## BaNb8O14 [Pbam]
HSE06 with spin-orbit coupling results
computed E_g: 0.86 eV

## Ir2CuP2Cl [I4/mmm]
r²SCAN results
atomic volume: 17.8 Å3/atom

## Co3SeS [R3]
r²SCAN results
magnetization M: 0.00 Bohr magnetons per atom

## Ag(S8)2(AsF6) [C2/c]
r2SCAN+rVV10 results
heat of formation: -0.72 eV atom⁻¹

## Mn8Pt7B [I4/mmm]
r²SCAN results
ρ: 13.13 g/cm3
cohesive energy: 5.00 eV atom⁻¹
N(E_F): 0.229 per eV per atom

## Rb5Gd2Sc3O10 [Cmcm]
r2SCAN+U ΔSCF, scaled to measurement results
estimated energy of the first Ce³⁺ 4f–5d absorption band: 2.04 eV

## Cu2SiSe3 [P31], (10-10) slab
r²SCAN results
remark: may be polar
surface energy γ: 0.45 J m⁻²

## Cr8Ni3Zn [C2/m], (001) surface
r²SCAN results
E_vac − E_F: 4.42 eV

## Tb6ThSe8 [Fm-3m], (100) surface, slab: large
r²SCAN results
DFT-r2SCAN OH adsorption energy: -2.48 eV

## Ti3Co2Au2 [I4/mmm]
r²SCAN results
atomic volume: 15.0 Å3/atom

## MgZn2In4Al3SnSbN12 [P1]
r²SCAN results
shear modulus: 76 GPa
Young's modulus of elasticity: 197 GPa

## LaThB4C2 [R-3m]
r²SCAN results
atomic volume: 12.7 Å3/atom

## CoTe3 [R-3]
r²SCAN results
atomic volume: 25.1 Å3/atom

## LiTaO2 [P63/mmc]
r²SCAN results
heat of formation: -2.59 eV atom⁻¹

## Ba6Ge2O [P21/c]
r²SCAN results
shear modulus: 12 GPa
Young's modulus of elasticity: 31 GPa

## Li2CaSn2Te4 [R-3m], interstitial H
r2SCAN, against HSE06's band edges results
donor level below the CBM: 1.14 eV
defect acceptor level above the valence band edge: 0.44 eV
deepest defect level measured from the nearest band edge: 0.44 eV
H⁺ interstitial formation energy at the valence band edge: 1.47 eV

## Rb3B3O7 [P-1]
HSE06 results
magnetization M: 0.00 Bohr magnetons per atom

## BaCaPd4Si4 [P4/mmm], (001) surface, another cut
r²SCAN results
surface energy γ: 0.91 J m⁻²

## Sm4Re3Al5 [P21/m], non-spin-polarized
r²SCAN results
heat of formation: -0.38 eV atom⁻¹

## LiScZr15O31 [P1], neutral Zr vacancy
r²SCAN results
total magnetic moment difference (cell with one vacancy minus perfect cell): 0.00 μB

## Ti6Ru7Al [R-3], (02-21) slab
r²SCAN results
E_vac − E_F: 3.91 eV

## Er2RhSi3 [Fmmm], (112) slab
r2SCAN+rVV10 results
E_vac − E_F: 3.99 eV

## Ti3Te7 [Pmmn], scheme: MBD-FI, parts: layers
HSE06 without dispersion (on r2SCAN+D4's structures) results
exfoliation energy per unit area from dispersion-uncorrected HSE06: 1.3 meV Å⁻²

## Ac2C2N [I41/amd]
r2SCAN+rVV10 results
atomic volume: 19.5 Å3/atom